{"formula": "Zr4SeS", "sg": "C2/m, #12", "xc": "GFN1-xTB (tight binding)", "remark": "doubtful: it includes the strain energy of another functional's geometry", "mixing energy relative to Zr2S and Zr2Se in the P63/mmc structure [meV atom⁻¹]": -10.69}